DFT-LDA predicts that Ag₂Pt₃Zn in P4/mmm has a density of states within about 0.2 eV of the Fermi level of 0.431 states/eV per atom.
hybrid DFT (HSE06) predicts that MoPt2-type VPt₂ (biaxial ε_∥ = -1.5%, (010) plane) has a density of states within about 0.2 eV of the Fermi level of 0.467 states/eV per atom, a mean Fermi velocity of 6.854 10⁵ m/s, an energy relative to the unstrained cell of 7.152 meV/atom and a mean in-plane stress, positive in tension of -5.828 GPa.
OFR2 predicts that In₂BiSe in R3̄m (keeping the In₂BiTe lattice) has a density of states within about 0.2 eV of the Fermi level of 0.436 states/eV per atom and a mean Fermi velocity of 8.026 10⁵ m/s.
WC gives TaNbMoP₃ in R3 a density of states within about 0.2 eV of the Fermi level of 0.419 states/eV per atom.
DFT (PBEsol) predicts that LaPtSi in I4₁md (biaxial ε_∥ = -0.5%, (001) plane) has a density of states within about 0.2 eV of the Fermi level of 0.648 states/eV per atom, an energy relative to the unstrained cell of 0.540 meV/atom and a mean in-plane stress, positive in tension of -0.768 GPa.
r2SCAN+SOC predicts that IrWO₅ in I4mm has a density of states within about 0.2 eV of the Fermi level of 0.394 states/eV per atom, a largest spin moment on one atom of 1.318 μB and a largest orbital moment on one atom, in size of 0.124 μB.
DFT (r2SCAN) gives MoNi₂Al₃ in P4/mmm a density of states within about 0.2 eV of the Fermi level of 0.376 states/eV per atom, a Drude plasma energy (mean over directions) of 4.604 eV, a Drude plasma energy (in the basal plane) of 4.532 eV, a Drude plasma energy (along c) of 4.746 eV, a resistivity times mean free path, ρλ (mean over directions) of 13.99 10⁻¹⁶ Ω m² and a resistivity times mean free path, ρλ (in the basal plane) of 13.85 10⁻¹⁶ Ω m².
DFT (r2SCAN) predicts that Au3Li in P4/mmm has a density of states within about 0.2 eV of the Fermi level of 0.252 states/eV per atom, a Drude plasma energy (mean over directions) of 8.105 eV, a Drude plasma energy (in the basal plane) of 8.897 eV, a Drude plasma energy (along c) of 6.226 eV, a resistivity times mean free path, ρλ (mean over directions) of 9.843 10⁻¹⁶ Ω m² and a resistivity times mean free path, ρλ (in the basal plane) of 8.462 10⁻¹⁶ Ω m².